Computed values

monoclinic silver antimony sulfide (C2/c, no. 15), (101) facet; r2SCAN+rVV10; γ_surf: 0.41 J/m²
cubic boron arsenide; r2SCAN's bands and phonons, by Fröhlich's formula; Fröhlich coupling constant α of the more strongly coupled carrier (r2SCAN phonons): 0.0
orthorhombic MgAl2SiN4 (Pmn2_1, no. 31), (010) facet; r2SCAN+rVV10; ionization potential: 5.07 eV
Co21Ge2B6 (Fm-3m); r²SCAN; maximum magnetic moment on an individual atom: 2.09 μB; magnetic polarization J: 1.03 T; absolute value of the spin polarization at E_F: 47 %; energy of the lowest non-ferromagnetic order relative to the ferromagnetic state: 26 meV per magnetic atom [experimental value: saturation moment per atom = 0.406 μB (Cr23C6 type)]